At the HSE06 hybrid DFT level, Cs2SrCo3F12 (C2/m) shows a calculated E_gap of 1.50 eV.
At the HSE06 hybrid DFT level, NiIn6Bi2 (P-62m) shows a calculated E_gap of 0.00 eV.
At the HSE06 hybrid DFT level, NaGa(SeO3)2 (Pnma) shows a calculated E_gap of 5.05 eV.
At the HSE06 hybrid DFT level, SrSO4 (P6422) shows a calculated E_gap of 7.29 eV.